Simulation summary

With B3LYP-D4/C-PCM, we obtain for the second intermediate in the aqueous cleavage of the Sn-O bond of Sn(OH)3-OSn(OH)3 (a cluster model of SnO2) by two HF (3 further explicit waters, etchant at 1 mol/L, its parts already together, a path on which the metal first binds the new group; at this point: with the bond whole and a new group other than water on the metal) an interatomic distance r(Sn-O) for the bond to the departing group of 2.126 angstrom.
With LAK on r2SCAN geometries, we obtain for an In atom (with a share of the trapped electrons; neighbours O at 2.04, 2.19, 2.32 and 2.40 Å; nearest metal In at 2.90 Å; 5.04 Å from the defect) at an O vacancy holding one H (charge -1; as H on metal; the missing O was bonded to 3 In; nearest metals In at 2.0 Å, In at 2.2 Å, In at 2.3 Å, Ga at 3.2 Å and Zn at 3.6 Å) in InGaZnO4 in a low-density amorphous state at 4.75 g/cm³ (remark: such values missed their lab check, which had only other elements; a learned potential made the glass; it may ionize in a larger cell; metals trap two of the electrons, and in HSE06 such forms are almost never as stable as charge +1) a C_Q(¹¹⁵In) of -383 MHz and an asymmetry η_Q of the quadrupole coupling tensor of 0.67.